Crystal	Space group	Case	Method	Result
CaIrO3-type NaZnF$_{3}$	-	neutral v$_\text{Na}$ center, 30 atoms/cell	DFT-HSE06	calculated energy gap between occupied and unoccupied states 0.000 eV; largest local spin magnetic moment μ$_{spin}$ 0.094 μB
ordered In$_{0.1}$Ga$_{0.1}$Al$_{0.8}$P$_{0.8}$Sb$_{0.2}$	C2, #5	-	PET-OMAD-S+D3(BJ) (machine-learned potential)	Hill-averaged shear modulus G$_{H}$ 34.66 GPa; aggregate Young's modulus Y (VRH) 90.56 GPa; highest Γ-point phonon frequency of the simulation cell 451.8 1/cm; formation energy referenced to the Imm2 phases of InAl$_{4}$P$_{4}$Sb and GaAl$_{4}$P$_{4}$Sb 1.477 meV per atom; Poisson's ratio from the Hill-averaged bulk and shear moduli 0.307; empirically estimated Vickers hardness 5.233 GPa
Ge6Si3C	Cm	Bi substituting for Ge (site 3 of 6), 1 in 18	DFT-HSE06	electronic DOS in a window of about ±0.4 eV centered on the Fermi energy 0.153 states/eV per atom
calcium magnesium sulfide (Ca$_{5}$MgS$_{6}$)	C2/m, #12	neutral Li$_\text{i}$ center, 36 atoms/cell	r2SCAN+D3(BJ)	calculated max. energy gap near E$_{F}$ 2.977 eV; calculated energy gap between occupied and unoccupied states 0.000 eV